{"compound": "reactant complex of the gas-phase abstraction Ru(CH2CHCHCH2)(PhEt) + NH2 → Ru(cyclo[C(CHCH3)CHCHCHCHCH])(CH2CHCHCH2) + NH3", "system": "doublet; PhEt: ethylbenzene", "method": "PW6B95-D3(BJ)//ωB97X-D3(BJ)", "remark": "not checked against measurements", "ΔH_298 with respect to the isolated reactants [kJ/mol]": -18.6}
{"compound": "reactant complex (RC) for the ligand-exchange reaction PtCl2(CO)2 + Ga(CH3)3 → Pt(CH3)Cl(CO)2 + Ga(CH3)2Cl in the gas phase", "system": "total electron spin 0", "method": "PW6B95-D3(BJ)//ωB97X-D3(BJ)", "remark": "not checked against measurements", "ΔH_298 with respect to the isolated reactants [kJ/mol]": -31.7}
{"compound": "product complex of the gas-phase ligand exchange SiH2I2 + Al(N(CH3)2)3 → SiHI2N(CH3)2 + AlH(N(CH3)2)2", "system": "total electron spin 0", "method": "PBE0-D3(BJ)//ωB97X-D3(BJ)", "remark": "not checked against measurements", "ΔH_298 with respect to the isolated reactants [kJ/mol]": -90.7}
{"compound": "intermediate of the gas-phase ligand exchange Pt(acac)2 + SiH(CH3)3 → PtH(acac) + Si(CH3)3(OC(CH3)(CHC(CH3)(O)))", "system": "singlet, whose only reacting bonds are the old Pt-O and the new Pt-H; acac: acetylacetonate", "method": "ωB97M-V//ωB97X-D3(BJ)", "remark": "not checked against measurements", "ΔH_298 with respect to the isolated reactants [kJ/mol]": -47.4}
{"compound": "reactant complex of the gas-phase oxidative addition Rh(MeCp) + CH4 → RhH(MeCp)(CH3)", "system": "triplet state", "method": "PW6B95-D3(BJ)//ωB97X-D3(BJ)", "remark": "not checked against measurements", "ΔH_298 with respect to the isolated reactants [kJ/mol]": -38.2}
{"compound": "reactant complex of the gas-phase ligand exchange Mo((CH3)3CN)2Cl2 + Al(CH3)3 → Mo((CH3)3CN)2(CH3)Cl + Al(CH3)2Cl", "system": "total electron spin 0", "method": "PW6B95-D3(BJ)//ωB97X-D3(BJ)", "remark": "not checked against measurements", "ΔH_298 with respect to the isolated reactants [kJ/mol]": -88.2}
{"compound": "an intermediate of the gas-phase ligand exchange W((CH3)3CN)2(N(CH3)2)2 + BH3 → WH((CH3)3CN)2(N(CH3)2) + BH2N(CH3)2", "system": "singlet, with both the old and the new bonds", "method": "r2SCAN-D4//ωB97X-D3(BJ)", "remark": "not checked against measurements", "ΔH_298 with respect to the isolated reactants [kJ/mol]": -162.7}
{"compound": "reactant complex of the gas-phase protolysis WO2Cl2 + (CH3)3CNH2 → WO2((CH3)3CNH)Cl + HCl", "system": "total electron spin 0", "method": "r2SCAN-D4//ωB97X-D3(BJ)", "remark": "not checked against measurements", "ΔH_298 with respect to the isolated reactants [kJ/mol]": -93.4}
{"compound": "pre-reaction complex of the gas-phase ligand exchange Ti(CH3)Cl3 + SiH3N(CH3)2 → Ti(N(CH3)2)Cl3 + SiH3CH3", "system": "total electron spin 0", "method": "PBE0-D3(BJ)//ωB97X-D3(BJ)", "remark": "not checked against measurements", "ΔH_298 with respect to the isolated reactants [kJ/mol]": -33.9}
{"compound": "the reactant complex of the gas-phase insertion NbCl5 + SiHCl → Nb(SiHCl2)Cl4", "system": "singlet", "method": "ωB97M-V//ωB97X-D3(BJ)", "remark": "not checked against measurements", "ΔH_298 with respect to the isolated reactants [kJ/mol]": -101.1}
{"compound": "entrance-channel complex of the gas-phase Ta(CH3)3Cl2 + OH → Ta(CH2)(CH3)2Cl2 + H2O abstraction", "system": "in the doublet electronic state", "method": "PW6B95-D3(BJ)//ωB97X-D3(BJ)", "remark": "not checked against measurements", "ΔH_298 with respect to the isolated reactants [kJ/mol]": -199.0}
{"compound": "entrance-channel complex of the gas-phase RhH(CO)3 + CH3CH2I → RhH(C2H5)I(CO)3 oxidative addition", "system": "total electron spin 0", "method": "PW6B95-D3(BJ)//ωB97X-D3(BJ)", "remark": "not checked against measurements", "ΔH_298 with respect to the isolated reactants [kJ/mol]": -24.9}
{"compound": "intermediate of the gas-phase ligand exchange Mo(CH2CHCH2)Cp(CO)2 + AlI3 → MoCpI(CO)2 + Al(CH2CHCH2)I2", "system": "on the singlet surface, new bonds made with the old ones still present", "method": "PBE0-D3(BJ)//ωB97X-D3(BJ)", "remark": "not checked against measurements", "ΔH_298 with respect to the isolated reactants [kJ/mol]": -38.8}
{"compound": "intermediate of the gas-phase ligand exchange NiCp(NO) + Al(CH3)3 → Ni(CH3)(NO) + Al(CH3)2Cp", "system": "on the singlet surface, new bonds made with the old ones still present", "method": "PW6B95-D3(BJ)//ωB97X-D3(BJ)", "remark": "not checked against measurements; spin-contaminated", "ΔH_298 with respect to the isolated reactants [kJ/mol]": 3.3}
{"compound": "intermediate species in the vapor-phase ligand exchange of RhHCl2 with BH3 producing RhH2Cl and BH2Cl", "system": "triplet, with both the old and the new bonds, off the path", "method": "ωB97M-V//ωB97X-D3(BJ)", "remark": "not checked against measurements", "ΔH_298 with respect to the isolated reactants [kJ/mol]": -123.8}
{"compound": "reactant complex of the gas-phase ligand exchange Ni(acac)2 + SiH3N(CH3)2 → Ni(N(CH3)2)(acac) + SiH3OC(CH3)(CHC(CH3)(O))", "system": "triplet; acac: acetylacetonate", "method": "r2SCAN-D4//ωB97X-D3(BJ)", "remark": "not checked against measurements; a ground state's spin is unsure", "ΔH_298 with respect to the isolated reactants [kJ/mol]": -75.6}